With PBEsol, we obtain for DyCeFe2Si2 [P4mm] (-1% biaxial strain in the (001) plane) a magnetic moment per atom of 0.80 μB per atom. With LAK, we obtain for MnRhPdSn [F-43m] (at 15 GPa) a magnetic moment per atom of 1.09 μB per atom. Calculations on W3VSe4Te4 [P3m1] with HSE06 yield a magnetic moment per atom of 0.08 μB per atom. Calculations on BaSrRu2O6 [Imm2] (-1% biaxial strain in the (001) plane) with WC yield a magnetic moment per atom of 0.31 μB per atom.